Simulation summary

Formula	Symmetry	Functional	Remark	Result
Ti3TaN2(021) surface	P2_1/m	DFT-r2SCAN	-	work function 3.2 eV
HfCuGa	P6_3/mmc	DFT-r2SCAN	-	elongation of the equilibrium shape 1; flatness of the equilibrium shape 1.22; mean surface energy of the equilibrium shape 1.78 J/m²; formation energy of a 5 nm particle -0.196 eV per atom; sphericity of the equilibrium shape 0.94
In4Sn3O12	P-1	DFT-HSE06	-	volume 12 Å³ per atom
LiPdTe(110) surface	F-43m	DFT-r2SCAN	-	work function 4.5 eV
Hf2AgN	Cmcm	DFT-r2SCAN	-	volume 16 Å³ per atom
DyMoB4	Pbam	r²SCAN+rVV10	-	density 7.96 g/cm³; energy above competing phases -43 meV/atom
Mo2O2(PO4)(P2O7)	P2_1/c	r²SCAN+U	the magnetic order is undecided	largest atomic moment 0.42 μB; magnetisation 0.04 T; lead of parallel spins over the best other order 0.0 meV per magnetic atom
Y2MgNi2	P4/mbm	DFT-r2SCAN	-	density 5.25 g/cm³; energy above competing phases 5 meV/atom; cohesive energy 4.17 eV/atom; states at Fermi level 0.72 per eV per atom